Simulation summary

[vdW-DF-cx] AuCuInSn3 in P3m1: density of states within about 0.4 eV of the Fermi level = 0.396 states/eV per atom
[r2SCAN+SOC] Mg2WPd9 in P4/mmm: density of states within about 0.4 eV of the Fermi level = 0.631 states/eV per atom
[HSE06 hybrid DFT] YCoSi in P4/nmm, Ti substituting for Y, 1 in 8: density of states within about 0.4 eV of the Fermi level = 0.363 states/eV per atom
[r2SCAN+SOC] Cu3AsS4 in P-43m, Mo substituting for As, 1 in 4: density of states within about 0.4 eV of the Fermi level = 0.296 states/eV per atom